DFT results

| formula | system | theory | remark | intensity-weighted mean harmonic frequency [cm^-1] | harmonic wavenumber ν̃ of the deuterated analogue (D instead of H) [cm^-1] |
|---|---|---|---|---|---|
| a-SiO<sub>2</sub> with 4.1 surface OH sites per nm² | band of the umbrella of CH3 bonded to Si (2 modes per cell) at the reacting site after the step O-H* + SiMe3(OEt) → O-SiMe2(OEt)* + CH4, cell area 1.5 nm² | r²SCAN+rVV10 | such values missed their lab check in r2SCAN+rVV10; one small patch, and a learned potential made the glass; the product may have lower forms | 1280 | 1023 |